- gadolinium-doped GaN, hexagonal BN-like polymorph with planarity enforced, 33.3% cation-site doping, pinned to the wurtzite polymorph's (0001) surface mesh, biaxial in-plane strain of -2%, cation disorder from a single Ga32Gd16N48 SQS: r2SCAN (remark: the same calculation in HSE06 missed its lab check; 4f levels left out) calculated band gap (counting any defect levels) 1.4 eV
- antipolar orthorhombic Pbca HfO2 with cation fractions of 6.25% lanthanum and 6.25% vanadium, zero external stress, random alloy modelled by one Hf28La2V2O64 SQS: HSE06 on r2SCAN+rVV10 geometries (remark: not checked against measurements) calculated band gap (counting any defect levels) 2.9 eV
- polar orthorhombic (Pca21) HfO2 with La on 6.25% of the cation sites and compensating vacancies on 1.56% of the O sites, (111) film at 0% biaxial strain, one quasi-random Hf30La2O63 cell, uniform polarization reversal with the polar and spacer layers swapping roles: HSE06 on r2SCAN+rVV10 geometries (remark: another path to the same state is lower) calculated band gap (at the transition state) 5.2 eV
- wz-GaN:Ca,Nb with 25% Ca and 12.5% Nb as percentages of all cation sites, zero external stress, random alloy modelled by one Ga30Ca12Nb6N48 SQS: HSE06 (remark: this method missed its lab check) calculated band gap (counting any defect levels) 2.4 eV
- V-doped anatase TiO2 (4 V on Ti sites and 1 Ti vacancy per 16 formula units), minimum-energy configuration among those examined, symmetry C2, at zero applied stress: HSE06 on r2SCAN+rVV10 geometries (remark: not checked against measurements) calculated band gap 3.2 eV
- wz-Al0.75Sc0.25N:Zn,Zr with 8.33% Zn and 8.33% Zr as percentages of all cation sites, zero external stress, random alloy modelled by one Al28Sc12Zr4Zn4N48 SQS: HSE06 on r2SCAN+rVV10 geometries (remark: this method missed its lab check) calculated band gap (counting any defect levels) 3.2 eV
- one layer of WS2 placed on one layer of In2Se3 in its polar α phase, √7×√7 on 2×2 cells, rotated by 19°, the polar layer strained to fit, the polar layer's dipole towards WS2, which lies on its fourfold side: optB86b-vdW (remark: not checked against measurements) calculated band gap 0.8 eV
- wz-AlN:Zn,Hf with 8.33% Zn and 8.33% Hf as percentages of all cation sites, (0001) film, +1% biaxial strain, Al40Zn4Hf4N48 SQS cell, homogeneous polarization switching via the h-BN-like structure: HSE06 on r2SCAN+rVV10 geometries calculated band gap (at the transition state) 3.3 eV
- hexagonal Al0.67Sc0.33N (layered, basal planes fixed flat) with site occupancies of 4.17% Zn (cation) and 4.17% O (anion), zero external stress, random alloy modelled by one Al30Sc16Zn2N46O2 SQS: PBEsol (remark: the same calculation in HSE06 missed its lab check) calculated band gap (counting any defect levels) 1.5 eV
- (110) BaTiO3/BaZrO3 perovskite SL, 2 and 2 cation planes in turn, stress-free, space group Pma2: DD-PBE0 on r2SCAN+rVV10 geometries (remark: not checked against measurements) calculated band gap 4.0 eV
- layered hexagonal (held flat) GaN with Ca on 25% of the cation sites and Sn on 25% of the cation sites, stress-free, one quasi-random Ga24Ca12Sn12N48 cell: HSE06 on r2SCAN+rVV10 geometries (remark: this method missed its lab check) calculated band gap (counting any defect levels) 1.0 eV
- lithium and zirconium co-doped zinc blende GaN, 8.33 at.% Li and 16.7 at.% Zr on the cation sublattice, zero external stress, random alloy modelled by one Ga36Zr8Li4N48 SQS: HSE06 on r2SCAN+rVV10 geometries (remark: this method missed its lab check) calculated band gap (counting any defect levels) 1.8 eV
- Sc-substituted polar orthorhombic HfO2 with Sc on 6.25% of cation sites and 1.56% of the O sites vacant to compensate it, (111) film, +1% biaxial strain, one Hf30Sc2O63 SQS: HSE06 on r2SCAN+rVV10 geometries (remark: not checked against measurements) calculated band gap (counting any defect levels) 5.1 eV
- Tb-substituted polar orthorhombic Hf0.5Zr0.5O2 with Tb on 6.25% of cation sites and 1.56% of the O sites vacant to compensate it, no applied stress, one quasirandom Hf15Zr15Tb2O63 supercell, lowest-energy route found for polarity inversion of 32 f.u., path unconstrained: HSE06 on r2SCAN+rVV10 geometries (remark: 4f levels left out) calculated band gap (at the transition state) 5.3 eV
- a parallel bilayer of MoSi2N4 in AbBcBbA BcCaCcB stacking, under a vertical pressure of 1 GPa, sites lettered from the bottom, anions in capitals: optB86b-vdW (remark: not checked against measurements) calculated band gap 1.6 eV
- 6-layer WS2 in AbA BcB CaC BcB CaC AbA stacking, stacking written from the bottom layer up, anion sites capitalized: HSE06 on r2SCAN+rVV10 geometries (remark: not checked against measurements) calculated band gap 1.6 eV
- Pca2_1 Hf0.5Zr0.5O2:(La,Gd) with 3.12% La and 3.12% Gd on the cation sublattice and 1.56% charge-compensating V_O on the O sublattice, no applied stress, one quasirandom Hf15Zr15LaGdO63 supercell, single-domain homogeneous reversal, Pbcm-mediated, O crossing from one side of the cation planes to the other: HSE06 on r2SCAN+rVV10 geometries (remark: 4f levels left out) calculated band gap (at the transition state) 4.9 eV
- polar orthorhombic (Pca21) HfO2 with Gd on 6.25% of the cation sites and compensating vacancies on 1.56% of the O sites, (111) film at 0% biaxial strain, one quasi-random Hf30Gd2O63 cell, lowest unconstrained path found for polarization reversal in 32 formula units: HSE06 on r2SCAN+rVV10 geometries (remark: 4f levels left out) calculated band gap (at the transition state) 5.9 eV
- Hf0.5Zr0.5O2 (polar orthorhombic, No. 29) doped with Y and P on 6.25% and 6.25% of the cation sites respectively, no applied stress, one quasirandom Hf14Zr14Y2P2O64 supercell, single-domain homogeneous reversal, Pbcm-mediated, O crossing from one side of the cation planes to the other: HSE06 on r2SCAN+rVV10 geometries calculated band gap (at the transition state) 5.2 eV
- an α-In2Se3-type monolayer of Ga2Se2Te (Se-Ga-Te-Ga-Se from the bottom), relaxed from a polar start, fourfold metal below and sixfold above: r2SCAN+rVV10 (remark: not checked against measurements; rough, as the gap is nearly or fully closed; the polar form is unstable; another form is lower than the polar one) calculated band gap 0.1 eV
- tetragonal (P42/nmc) Hf0.5Zr0.5O2 with Gd on 6.25% of the cation sites, Si on 3.12% of the cation sites and compensating vacancies on 1.56% of the O sites, stress-free, one quasi-random Zr15Hf14Gd2SiO63 cell: HSE06 (remark: not checked against measurements; 4f levels left out) calculated band gap (counting any defect levels) 5.8 eV
- zb-Al0.67Sc0.33N supercell whose cation sublattice is 2.08% hafnium and whose anion sublattice is 2.08% carbon, zero external stress, random alloy modelled by one Al31Sc16HfCN47 SQS: PBEsol (remark: the same calculation in HSE06 missed its lab check) calculated band gap (counting any defect levels) 2.1 eV
- NaCl-type AlN with 4.17% Li and 8.33% Si substitution on the cation sublattice, zero external stress, random alloy modelled by one Al42Si4Li2N48 SQS: HSE06 on r2SCAN+rVV10 geometries (remark: this method missed its lab check) calculated band gap (counting any defect levels) 5.1 eV
- SnSSe/SnS2 heterobilayer (top/bottom) in AbC/BaC stacking, upper layer S-Sn-Se bottom to top, stacking listed bottom to top, anions in uppercase, layers strained to a common in-plane lattice constant: HSE06 on r2SCAN+rVV10 geometries (remark: not checked against measurements) calculated band gap 1.6 eV